Calculated properties

* cubic In$_{2}$MnZnF$_{6}$ [Fm$\bar{3}$m, #225], +2% biaxial strain in the (110) plane: GGA-PBEsol softest optical mode frequency at q = 0 (negative if unstable) -29.69 cm⁻¹
* MnCo2Ga3 [P4/mmm], -2.4% biaxial strain in the (110) plane: r²SCAN softest optical mode frequency at q = 0 (negative if unstable) 106.7 cm⁻¹
* hexagonal BaAu$_{3}$Ag$_{2}$ [P6/mmm, #191]: r²SCAN softest optical mode frequency at q = 0 (negative if unstable) 39.04 cm⁻¹
* tetragonal Ag$_{2}$CuAsTe$_{4}$ [I$\bar{4}$, #82], -1% biaxial strain in the (110) plane: r²SCAN softest optical mode frequency at q = 0 (negative if unstable) 20.10 cm⁻¹